formula; space group; case; theory; frequency of the lowest Γ-point optical mode (negative values denote imaginary frequencies) [cm-1]
monoclinic ordered NbAs0.25P0.75; C2; -1.5% (001) biaxial strain; r²SCAN; 150.9
monoclinic AuGeTe4; C2/m; -1.2% (010) biaxial strain; MACE-MPA-0 (machine-learned potential); -37.99